First-principles data

Compound & Symmetry & Method & Result \\
\hline
pyrochlore Dy$_2$Ru$_2$O$_7$ & - & r2SCAN & mean Bader charge (Dy) 2.23 e; mean Bader charge (Ru) 1.90 e; mean Bader charge (O) -1.18 e \\
Tl$_2$AgCuI$_4$ & I$\bar{4}$2m & r²SCAN+rVV10 & mean Bader charge (Tl) 0.60 e; mean Bader charge (Ag) 0.34 e; mean Bader charge (Cu) 0.39 e; mean Bader charge (I) -0.48 e \\
K$_3$Mn$_2$Br$_5$Cl$_2$ & I4/mmm & r²SCAN+U+rVV10 & mean Bader charge (K) 0.88 e; mean Bader charge (Mn) 1.38 e; mean Bader charge (Br) -0.76 e; mean Bader charge (Cl) -0.81 e \\
V$_2$P & P$\bar{6}$2m & r2SCAN & mean Bader charge (V) 0.86 e; mean Bader charge (P) -1.72 e \\
HgCdTeS & R3m & r²SCAN+rVV10 & mean Bader charge (Hg) 0.24 e; mean Bader charge (Cd) 0.88 e; mean Bader charge (Te) -0.28 e; mean Bader charge (S) -0.84 e \\
La2Mg3Pd2Al & Cm & r2SCAN & mean Bader charge (La) 1.21 e; mean Bader charge (Mg) 1.07 e; mean Bader charge (Pd) -2.84 e; mean Bader charge (Al) 0.04 e \\
PaOI$_3$ & C2/m & r²SCAN+rVV10 & mean Bader charge (Pa) 2.51 e; mean Bader charge (O) -1.22 e; mean Bader charge (I) -0.43 e \\
Cs2CeAc2S6 & C2/m & r²SCAN+rVV10 & mean Bader charge (Cs) 0.82 e; mean Bader charge (Ce) 1.99 e; mean Bader charge (Ac) 2.07 e; mean Bader charge (S) -1.29 e \\
CaInNbO$_5$ & C2/c & r2SCAN & mean Bader charge (Ca) 1.62 e; mean Bader charge (In) 1.91 e; mean Bader charge (Nb) 2.93 e; mean Bader charge (O) -1.29 e \\
CrRhIr$_2$ & Ama2 & r2SCAN & mean Bader charge (Cr) 1.09 e; mean Bader charge (Rh) -0.20 e; mean Bader charge (Ir) -0.45 e \\
Rh$_2$ZnIn & P4/mmm & r2SCAN & mean Bader charge (Rh) -0.58 e; mean Bader charge (Zn) 0.46 e; mean Bader charge (In) 0.71 e \\
NbRhCu & I4mm & r2SCAN & mean Bader charge (Nb) 1.29 e; mean Bader charge (Rh) -0.95 e; mean Bader charge (Cu) -0.35 e \\
LiFeVSe$_3$ & P2$_1$/m & r2SCAN & mean Bader charge (Li) 0.91 e; mean Bader charge (Fe) 0.69 e; mean Bader charge (V) 1.38 e; mean Bader charge (Se) -1.00 e \\
NaCaYH$_6$ & P$\bar{6}$ & r2SCAN & mean Bader charge (Na) 0.85 e; mean Bader charge (Ca) 1.48 e; mean Bader charge (Y) 1.94 e; mean Bader charge (H) -0.71 e \\
A-type Y$_2$O$_3$ & - & r2SCAN & mean Bader charge (Y) 2.20 e; mean Bader charge (O) -1.46 e \\
Cu(OH)F & P2$_1$/c & r²SCAN+U+rVV10 & mean Bader charge (Cu) 1.33 e; mean Bader charge (O) -1.21 e; mean Bader charge (H) 0.66 e; mean Bader charge (F) -0.78 e \\